crystal & symmetry & system & method & remark & result \\
\hline
a-In–Ga–Zn–O with cation ratio In:Ga:Zn = 10:1:1 & - & O vacancy (charge +1; the missing O was bonded to 4 In; nearest metals In at 2.2 Å, In at 2.2 Å, In at 2.3 Å, In at 2.3 Å and In at 3.4 Å) & r²SCAN & not checked against measurements; a learned potential made the glass; it may ionize in a larger cell; this form is never the stable one in HSE06 & root-mean-square width of the entire electron spin resonance spectrum arising from indium, gallium and hydrogen hyperfine interactions 162.5 mT; RMS field spread σ$_{B}$ of the whole In, Ga and H EPR hyperfine pattern about its center of gravity (largest single-nucleus contribution excluded) 61.4 mT; normalized participation ratio of the spin density (~180-atom cell) 0.113 \\
NH$_{2}$/NH-terminated β-Si$_{3}$N$_{4}$(10$\bar{1}$0) with 4.5 NH$_{2}$ nm⁻² and 4.5 NH nm⁻² & - & C atom (in C6H18HfN3; bonded to 3 H and N; one of 6 alike) of the adsorbed product of the step N-H* + Hf(NMe2)4 → N-Hf(NMe2)3* + HNMe2, θ = 0.76 nm⁻² & PBEsol ΔSCF on r²SCAN+rVV10 geometries & not checked against measurements; the product may have lower forms & C 1s ΔBE (ref.: C bound to 3 H and 1 N in gaseous Hf[N(CH3)2]4) -1.54 eV \\
a-In–Ga–Zn–O with cation ratio In:Ga:Zn = 1:3:2 & - & O atom (bonded to 2 In and 1 Ga; 3.37 Å from the defect) at interstitial H (charge +1; as a hydroxyl; nearest metals Zn at 2.5 Å, In at 2.7 Å, Zn at 2.8 Å, Ga at 3.0 Å and Zn at 3.0 Å) & HSE06 on r²SCAN geometries & such values missed their lab check; a learned potential made the glass & ¹⁷O quadrupolar coupling constant C_Q 5.65 MHz \\
α-Al2O3 & R-3c & N on O's site next to N on O's site, charge +2, spin 1, about C1 symmetry, nucleus: Al with 5 O at 1.83 to 1.98 Å and 1 N at 2.12 Å, 2.9 Å from the atom with the most spin & PBEsol on HSE06 geometries & the isotropic part lacks core polarization & ²⁷Al isotropic hyperfine coupling constant 22.1 MHz; axial part b of the aluminum-27 hyperfine interaction (A∥ = A$_{iso}$ + 2b) 3.37 MHz \\
InP (indium monophosphide) & - & $\mathrm{P_{i}}$ defect, charge +2, spin 1/2, about C3v symmetry, nucleus: P with 1 P at 2.34 Å and 4 In at 2.63 to 2.75 Å, 2.34 Å from the atom with the most spin, mean of 3 alike & PBEsol on HSE06 geometries & this charge is never the stable one; the isotropic part lacks core polarization; in a test radical the isotropic part was over 25% off the all-electron value & isotropic hfcc a(³¹P) 59.0 MHz; dipolar ³¹P hyperfine coupling T (A∥ = A$_{iso}$ + 2T) 22.6 MHz \\
interstitial H in non-crystalline InGaZnO$_{4}$ & - & charge -1, H coordinated by Ga at 1.69 Å and Zn at 1.74 Å, nearest-neighbour O of H at 2.56 Å & r²SCAN & a learned potential made the glass; this method's wavenumbers just missed their lab check & frequency of the highest harmonic H mode 1498 1/cm; q$_{Bader}$(H) -0.45 e \\
an N dangling bond (backed by two Ga and one Al) near the interface of Al2O3 on Al0.25Ga0.75N(0001) & - & 1.1 Å into the Al0.25Ga0.75N from interface 2, the N face, (000-1), of Al0.25Ga0.75N against Al2O3, total charge 0, reaction: N-H + H′2 → N-H′ + HH′ & HSE06 & one path at one site in one model; not checked against measurements & energy of the reaction's starting structure, taking the isolated uncharged passivated site plus H$_{2}$ in vacuum as zero 1.45 eV; transition-state energy E$_{TS}$ referenced to the isolated neutral passivated dangling bond and H$_{2}$(g) 4.14 eV; product-state energy referenced to the isolated neutral passivated defect and gaseous H$_{2}$ 1.45 eV \\
orthorhombic PdScZn & Cmcm & structure optimized with r2SCAN, axes chosen so that b > c > a & HSE06 + Boltzmann transport with a constant mean free path & not checked against measurements & [ρ(B) − ρ(0)]/ρ(0) (orbital, B ⊥ J, mean of three axes, Bλ = 100 T nm) 1.9 %; [ρ(B) − ρ(0)]/ρ(0) (orbital, B ⊥ J, mean of three axes, Bλ = 1000 T nm) 37 %; three-axis-averaged longitudinal orbital magnetoresistance at Bλ = 100 T·nm 1.0 %; three-axis-averaged longitudinal orbital magnetoresistance at Bλ = 1000 T·nm 19 % \\
bare NiAl (110) substrate & - & surface Ni atom (bonded to 6 Al and 3 Ni, and to C of the adsorbate; level with the adsorbate-free surface's top heavy atom) beside intact adsorbed acetone, θ = 1.08 nm⁻² & r²SCAN+rVV10 & - & smallest bonded Ni–Al distance 2.33 angstrom; maximum bond distance r$_{max}$(Ni–Al) 2.76 angstrom; shortest Ni–Ni bond length 2.76 angstrom; largest bonded Ni–Ni distance 2.92 angstrom; Ni–C bond length to the adsorbate 1.96 angstrom \\
loss of one O atom from adsorbed OSiO to the Co/Si-terminated CoSi(100) surface, leaving SiO* and O* & - & - & r²SCAN+rVV10//rev-vdW-DF2 & the same calculation in rev-vdW-DF2 missed its lab check; the slab's lower magnetic state isn't used & forward barrier E$_{a}$,fwd, referenced to the adsorbed reactant 0.96 eV \\
bcc W(110) / D023 Al3Zr(114) junction & - & from bottom to top, interface supercell of 16:2 surface cells, strain no more than 1.6%, close-packed rows 15° off those of the crystal before & r²SCAN & an idealized interface & Bader charge transfer per unit area, bottom W (positive when this W donates electrons) -7.6 e/nm²; net Bader charge per area of the upper Al$_{3}$Zr 7.6 e/nm² \\
amorphous In-Zn oxide (In:Zn = 1:2) & - & H atom (neighbours Zn at 1.71 Å (which has 4 O), Zn at 1.85 Å (3 O), In at 1.96 Å (4 O); nearest O at 2.42 and 2.52 Å) at an O vacancy holding two H (charge +1; as two H on metals; the missing O was bonded to 1 In and 3 Zn; nearest metals Zn at 1.7 Å, In at 1.9 Å, Zn at 2.2 Å, Zn at 2.7 Å and In at 3.2 Å) & HSE06 on r²SCAN geometries & a learned potential made the glass; this form is never the stable one in HSE06 & Fermi contact term of the ¹H hyperfine interaction 437 MHz; principal value of A(¹H) with the smallest magnitude 435 MHz; ¹H HFCC (intermediate-magnitude principal component) 436 MHz; A$_{max}$(¹H) (hyperfine principal value of largest magnitude) 438 MHz \\
bare Cu(111) & - & reaction Ru(tmm)(CO)3 → Ru(tmm)(CO)2* + CO* (Ru(tmm)(CO)3 = tricarbonyl(trimethylenemethane)ruthenium) at a full inhibitor layer of pyridine (bound by pyridine → C5H4N* + ½ H2; 4.7 per nm²), less one molecule per cell,, 1.48 nm² cell & rev-vdW-DF2//r²SCAN+rVV10 & not checked against measurements; an unconfirmed saddle; the inhibitors move aside, over an unknown barrier & E$_{TS}$ relative to the separated reactants 1.60 eV; activation energy E$_{a}$ referenced to the adsorbed state 2.09 eV; ΔE$_{TS}$ = E$_{TS}$(with inhibitor) − E$_{TS}$(without inhibitor), best site on each surface 1.67 eV \\
CN* on Si-terminated NbSi$_{2}$(10$\bar{1}$2) & - & - & optB88-vdW//rev-vdW-DF2 & the same calculation in rev-vdW-DF2 missed its lab check & ΔE$_{form}$ with CH$_{4}$, NH$_{3}$ and H$_{2}$ gases as the energy reference 1.79 eV \\
the gas-phase dissociation SiOBr2 → SiBr2 + O & - & - & ωB97M-V//ωB97X-D3(BJ) & not checked against measurements & bond dissociation energy at 0 K 5.35 eV \\
a-In–Ga–Zn–O with cation ratio In:Ga:Zn = 1:3:6 & - & In atom (with a share of the trapped electrons; neighbours O at 2.16, 2.18, 2.24 and 2.43 Å; nearest metal Zn at 2.60 Å; 5.08 Å from the defect) at interstitial H (charge -1; as a hydroxyl; nearest metals Zn at 2.4 Å, Ga at 2.4 Å, Zn at 2.6 Å, Ga at 2.9 Å and Zn at 3.2 Å) & r²SCAN & a learned potential made the glass; it may ionize in a larger cell; metals trap two of the electrons, and in HSE06 such forms are almost never as stable as charge +1 & change in s-orbital occupation in the atomic sphere relative to the same atom in the defect-free structure 0.19 \\
zinc-blende aluminum monophosphide & - & $\mathrm{Si_{i}}$ defect, in the q = +2 charge state & HSE06 & its small supercell probably lowers the symmetry & shortest Si–Al interatomic distance 2.58 angstrom; interatomic distance r between Si and its 2nd–4th closest Al atoms 2.59 angstrom; interatomic separation r(Si-P) for the 3 P atoms closest to Si 2.68 angstrom; interatomic distance r between Si and its 4th–6th closest P atoms 2.73 angstrom \\
cubic ZnS (zinc monosulfide) & F$\bar{4}$3m & mode I cleavage on (111), fracture surfaces ending in Zn and S layers respectively, originally 2.34 Å apart & PBEsol on rescaled r²SCAN geometries & not checked against measurements; may be of another magnetic state; may depend on the slab's thickness & relaxed work of separation W$_{sep}$ in the 1×1 surface cell (both surfaces combined) 2.96 J/m2; rigid W$_{sep}$ (both faces together, unrelaxed) 3.05 J/m2 \\
dried a-SiO$_{2}$ substrate with strained Si exposed at the surface and free OH at 1.4 groups/nm² & - & reaction GeH4 → GeH3* + H* (opening one of the surface's Si-O bonds), 1.45 nm² surface unit cell & r²SCAN+rVV10 & this method missed its lab check on barriers; one patch of a glass that a learned potential made; the slab has a lower form & activation energy E$_{a}$ referenced to the adsorbed state 0.57 eV; E$_{TS}$ relative to the separated reactants 0.27 eV \\
layered hexagonal (held flat) GaN with Sc on 45.8% of the cation sites & - & stress-free, one quasi-random Ga26Sc22N48 cell & r²SCAN+rVV10 & - & a 3.505 angstrom; lattice constant c 4.509 angstrom \\
amorphous HfO2 with 6.7 OH per nm² & - & reaction O-H* + Hf(NEtMe)4 → O-Hf(NEtMe)3* + HNEtMe (Hf(NEtMe)4 = tetrakis(ethylmethylamido)hafnium) at a full inhibitor layer of butylphosphonic acid (bound by BuPO3H2 + OH* → PC4H10O3* + H2O; 3.3 per nm²), less one molecule per cell,, 1.19 nm² cell, gas at 10 Pa & transition-state theory on r²SCAN+rVV10 & not checked against measurements; one patch of a glass that a learned potential made; with estimated vibrations & log10 of the site-normalized net reaction rate in s⁻¹ at 150 °C, with competing channels neglected 2.3; log10 of the site-normalized net reaction rate in s⁻¹ at 250 °C, with competing channels neglected 0.6; log10 of the site-normalized net reaction rate in s⁻¹ at 350 °C, with competing channels neglected -0.7 \\
N_O defect in a-In-Ga-Zn-O with a cation ratio of In:Ga:Zn = 1:1:2 & - & at an O position whose bonds measured 1.92 and 1.95 Å to Zn and 2.11 Å to In before the defect was introduced & HISS & a learned potential made the glass; not checked against measurements, and a related check on crystals missed; a single hole may be bound too weakly; one site in one model; includes a lasting rearrangement of the glass & transition level ε(+1/0) measured down from the CBM 0.65 eV; transition level ε(+1/0) measured from the VBM 2.72 eV \\
wurtzite AlN with La on 16.7% of the cation sites & - & (0001) film at -3% biaxial strain, one quasi-random Al40La8N48 cell & LDA & not checked against measurements & a 3.128 angstrom; lattice constant c 5.259 angstrom \\
4H-SiC & P63mc & Rh on Si's site, 4H polytype, hexagonal (h) Si site, charge +1, no free-carrier scattering, 1e20 defects/cm³ & HSE06 (partly with r²SCAN force constants) + T-matrix and Boltzmann transport & the same calculation in r2SCAN missed its lab check on dopants that give free carriers; the defect's scattering is probably a little low; from a small supercell, whose images affect the defect strongly & average phonon-defect scattering rate at 2 THz 0.85 ns⁻¹; average phonon-defect scattering rate at 3 THz 9.0 ns⁻¹; average phonon-defect scattering rate at 4 THz 170 ns⁻¹; average phonon-defect scattering rate at 6 THz 110 ns⁻¹; average phonon-defect scattering rate at 8 THz 64 ns⁻¹; average phonon-defect scattering rate at 12 THz 82 ns⁻¹ \\
Al–I bond scission of AlI* to Al* + I* over Mo(111) & - & - & harmonic transition-state theory on optB88-vdW//rev-vdW-DF2 & the same calculation in rev-vdW-DF2 missed its lab check on barriers; the saddle is mainly another motion than the bond's breaking & log10(k$_{f}$/s⁻¹) at 200 °C 11.6; log10(k$_{f}$/s⁻¹) at 300 °C 11.7; log10(k$_{f}$/s⁻¹) at 400 °C 11.8; log10 of the backward rate constant in site⁻¹ s⁻¹ at 300 °C and unit coverages 5.8; base-10 logarithm of the reactive sticking coefficient at 300 °C 0.0 \\
H-covered Si(110) with one H adsorbed on each first-layer Si atom & - & recoil ejection of SiH from the surface, SiH with 3 Si-Si bonds to the surface given 10.53 eV of translational energy straight out along the normal, its Si starting 1.22 Å under the highest atom, single run in a 1.25 nm² cell at 0 K & r²SCAN molecular dynamics & - & net rise of the SiH over the first 76.14 fs 3.53 angstrom; net rise of the SiH over the first 98.74 fs 4.01 angstrom \\
O vacancy holding one H in amorphous In-Ga oxide (In:Ga = 1:1) & - & charge +1, H coordinated by Ga at 1.69 Å and In at 2.05 Å, nearest-neighbour O of H at 2.56 Å & r²SCAN & a learned potential made the glass; this method's wavenumbers just missed their lab check & frequency of the highest harmonic H mode 1393 1/cm; q$_{Bader}$(H) -0.47 e \\
single gas-phase pair of neutral Ga and Mo atoms & - & lowest state found, E(AB) − E(A) − E(B) & scalar-relativistic PBE0 & not checked against measurements & energy relative to the separated atoms at R = 0.3 Å 8271.0 eV; energy relative to the separated atoms at R = 0.35 Å 5571.2 eV; energy relative to the separated atoms at R = 0.4 Å 3852.6 eV; energy relative to the separated atoms at R = 0.45 Å 2757.9 eV; energy relative to the separated atoms at R = 0.5 Å 2036.3 eV; energy relative to the separated atoms at R = 0.6 Å 1080.1 eV \\
single gas-phase pair of neutral Ge and Au atoms & - & lowest state found, E(AB) − E(A) − E(B) & scalar-relativistic r²SCAN & not checked against measurements & energy relative to the separated atoms at R = 1.4 Å 29.25 eV; energy relative to the separated atoms at R = 1.5 Å 16.99 eV; energy relative to the separated atoms at R = 1.6 Å 9.165 eV; energy relative to the separated atoms at R = 1.8 Å 1.025 eV; energy relative to the separated atoms at R = 2 Å -2.086 eV; energy relative to the separated atoms at R = 2.2 Å -3.049 eV \\
reaction Ti(N(CH3)2)3(Cp)* + H* → Ti(N(CH3)2)2(Cp)* + HN(CH3)2* on Si-terminated C54-TiSi2(111) & - & - & harmonic transition-state theory on optB88-vdW//rev-vdW-DF2 & the same calculation in rev-vdW-DF2 missed its lab check on barriers; the saddle is only one stage's, and another may be higher; DFT didn't follow the whole path & log₁₀(k$_{1}$/s⁻¹), forward step, per site with θ = 1 for each adsorbed reactant, T = 200 °C 5.5; log₁₀(k$_{1}$/s⁻¹), forward step, per site with θ = 1 for each adsorbed reactant, T = 300 °C 7.0; log₁₀(k$_{1}$/s⁻¹), forward step, per site with θ = 1 for each adsorbed reactant, T = 400 °C 8.1; log10 of the backward rate constant in site⁻¹ s⁻¹ at 300 °C and unit coverages 3.4 \\
gas-phase reaction Y(SMe)3 → Y(SMe)2 + SMe & - & - & a collision-limit estimate on CCSD(T)//PBE0-D3(BJ) & not checked against measurements & log10 k$_{∞}$ (s⁻¹), upper bound, 200 °C -22.0; log10 k$_{∞}$ (s⁻¹), upper bound, 300 °C -14.8; log10 k$_{∞}$ (s⁻¹), upper bound, 400 °C -9.7 \\
Si substituting for Ti at the coincidence interface of C54 TiSi2(001) with Ru(0001) & - & one antisite atom per 0.79 nm², matched at 1:3 surface cells, rotated by 29.9°, Ru strained by 2% and 1.4%, with a the shortest axis and c the longest & RPBE & not checked against measurements; an idealized interface, with no sites tried inside the Ru & impurity segregation energy at the most favourable site with respect to a substitutional lattice site in bulk TiSi$_{2}$ (negative = exothermic) -2.42 eV \\